DFT results

LaAgCu (space group C2/m), (100) surface, film thickness 8.1 Å | HSE06 hybrid DFT | calculated band-gap energy: 0.00 eV
CaMgAg5 (space group I-4m2) | r2SCAN meta-GGA | calculated band-gap energy: 0.00 eV